| Compound | Case | Method | Remark | d$_{min}$(Cl-Mo) [angstrom] | Bader partial charge on the Cl solute [e] | Change in grain boundary normal expansion with respect to the clean boundary [angstrom] |
|---|---|---|---|---|---|---|
| Cl at the Σ3 (111)[1-10] STGB of Mo (bcc) | substitutional at Mo site, 2.91 solute atoms/nm² | r2SCAN | the solute changed the boundary's structure | 2.35 | -0.94 | -0.17 |